- cubic Y2O3 (Ia-3, No. 206), vacancy-fluorine pair (V_O–F_O), charge 0, spin 1/2, about C1 symmetry, nucleus: Y with 4 O at 2.22 to 2.35 Å and 1 F at 2.58 Å, with the most spin: PBEsol on HSE06 geometries (remark: hardly checked against measurements for such a metal; the orbital term is left out, and may be large; the isotropic part lacks core polarization) isotropic hyperfine constant a of yttrium-89 -25.1 MHz, Y-89 axial HFCC b (A∥ = a_iso + 2b) -4.25 MHz